| Compound | Symmetry | Case | Method | Density of states within about 0.4 eV of the Fermi level [states/eV per atom] |
|---|---|---|---|---|
| hexagonal TaMo₃S₈ | P6̄m2 | chlorine atom occupying a sulfur lattice site (ClS) (site 3 of 4), 1 out of 24 | rev-vdW-DF2 | 0.335 |